gaseous TiCl(NMe2)2, name: chlorobis(dimethylamido)titanium | ωB97M-V//ωB97X-D3(BJ) (remark: not checked against measurements) | vertical ionization energy: 6.86 eV | adiabatic ionization energy: 6.67 eV
gaseous BCl2(NHMe), name: dichloro(methylamino)borane | B2GP-PLYP-D3(BJ)//ωB97X-D3(BJ) | vertical ionization energy: 10.16 eV
gaseous In(OMe), name: methoxoindium | CCSD(T)//ωB97X-D3(BJ) (remark: not checked against measurements) | vertical ionization energy: 8.90 eV | adiabatic ionization energy: 8.39 eV
gaseous ScCl3(OH2), name: aquatrichloroscandium | ωB97M-V//ωB97X-D3(BJ) (remark: not checked against measurements) | vertical ionization energy: 11.11 eV | adiabatic ionization energy: 10.20 eV | vertical electron affinity: 0.40 eV | adiabatic electron affinity: 1.09 eV | anion vertical detachment energy: 1.84 eV
gaseous W(NH2)2, name: diamidotungsten | CCSD(T)//ωB97X-D3(BJ) (remark: not checked against measurements; a ground state's spin is unsure) | vertical ionization energy: 7.45 eV | adiabatic ionization energy: 6.54 eV | vertical electron affinity: 0.73 eV | adiabatic electron affinity: 0.84 eV
gaseous Ru(MeCp)(NH2), name: amido(methylcyclopentadienyl)ruthenium | r2SCAN-D4//ωB97X-D3(BJ) (remark: not checked against measurements) | vertical ionization energy: 6.82 eV | adiabatic ionization energy: 6.67 eV | adiabatic electron affinity: 0.32 eV | anion vertical detachment energy: 0.46 eV
gaseous SbCl2Br, name: bromodichloroantimony | PBE0-D3(BJ)//ωB97X-D3(BJ) (remark: not checked against measurements) | vertical ionization energy: 10.20 eV | adiabatic ionization energy: 9.98 eV | vertical electron affinity: 0.60 eV | adiabatic electron affinity: 1.95 eV | anion vertical detachment energy: 3.59 eV
gaseous CuH, name: copper monohydride | PBE0-D3(BJ)//ωB97X-D3(BJ) (remark: not checked against measurements) | vertical ionization energy: 9.38 eV | adiabatic ionization energy: 9.37 eV | vertical electron affinity: 0.43 eV | adiabatic electron affinity: 0.46 eV | anion vertical detachment energy: 0.50 eV
gaseous SnHMe3, name: hydridotrimethyltin | ωB97M-V//ωB97X-D3(BJ) (remark: not checked against measurements) | vertical ionization energy: 9.88 eV | adiabatic ionization energy: 8.87 eV
gaseous SbH2(NEtMe), name: (ethylmethylamido)dihydridoantimony | B2GP-PLYP-D3(BJ)//ωB97X-D3(BJ) (remark: not checked against measurements) | vertical ionization energy: 8.12 eV
gaseous Fe(CO)2(NO), name: dicarbonyl(nitrosyl)iron | B2GP-PLYP-D3(BJ)//ωB97X-D3(BJ) (remark: not checked against measurements) | vertical ionization energy: 7.72 eV | adiabatic ionization energy: 7.19 eV | vertical electron affinity: 1.43 eV
gaseous InCl(PH3), name: chloro(phosphine)indium | PBE0-D3(BJ)//ωB97X-D3(BJ) (remark: not checked against measurements) | vertical ionization energy: 8.72 eV | adiabatic ionization energy: 8.16 eV | vertical electron affinity: 0.31 eV | adiabatic electron affinity: 0.43 eV | anion vertical detachment energy: 0.51 eV
gaseous Cd(OH), name: hydroxocadmium | CCSD(T)//ωB97X-D3(BJ) (remark: not checked against measurements) | vertical ionization energy: 8.38 eV | adiabatic ionization energy: 8.34 eV | vertical electron affinity: 1.69 eV | adiabatic electron affinity: 1.81 eV | anion vertical detachment energy: 1.97 eV
gaseous Ti(NMe2)(OH), name: (dimethylamido)(hydroxo)titanium | B2GP-PLYP-D3(BJ)//ωB97X-D3(BJ) (remark: not checked against measurements) | vertical ionization energy: 6.24 eV | adiabatic ionization energy: 6.09 eV
gaseous W(PF3)3, name: tris(trifluorophosphine)tungsten | ωB97M-V//ωB97X-D3(BJ) (remark: not checked against measurements) | vertical ionization energy: 8.54 eV | adiabatic ionization energy: 7.97 eV | vertical electron affinity: 2.00 eV | adiabatic electron affinity: 2.20 eV | anion vertical detachment energy: 2.36 eV
gaseous BMe2Et, name: ethyldimethylborane | B2GP-PLYP-D3(BJ)//ωB97X-D3(BJ) | vertical ionization energy: 10.36 eV | adiabatic ionization energy: 9.30 eV